Simulation summary

With DFT-PBEsol, we obtain for VNi5 (Cmmm) an electronic density of states near the Fermi level (within about 0.2 eV) of 1.097 states/eV per atom, a polycrystalline shear modulus in the Voigt-Reuss-Hill approximation of 106.6 GPa, an E_Hill of 278.2 GPa, a Hill-averaged Poisson ratio of 0.305, a polycrystalline longitudinal sound velocity of 6.508 km/s and a transverse wave speed c_T in a polycrystalline solid of 3.446 km/s.

Calculations on Zn3In (I4/mmm) (on the lattice of Pd3In) with DFT-PBEsol yield a lowest q = 0 optical phonon frequency ν_opt (minus sign if imaginary) of 52.79 cm⁻¹.

With DFT (r2SCAN), we obtain for digallium pentatelluride (I4/m) (+1.2% biaxial strain in the (001) plane) a V/N of 33.4 Å^3/atom.

With SevenNet-l3i5 (machine-learned potential), we obtain for LuSc2S4 (C2/m) a transverse wave speed c_T in a polycrystalline solid of 2.767 km/s and a θ_D from the mean sound velocity of 330.1 K.